First-principles data

- reaction Ru(acac)2(CO)2* → Ru(acac)2(CO)* + CO* on Ru(0001) precovered with 5.7 NH per nm², 1.59 nm² cell, acac: acetylacetonate: rev-vdW-DF2 length of the breaking Ru-C bond in the transition state 2.67 Å, abs(ν<sub>imag</sub>) at the TS, rigid slab 77 cm^-1, Bader charge on the adsorbate in the transition state (net) -1.31 e, ZPVE correction to the forward barrier height -0.01 eV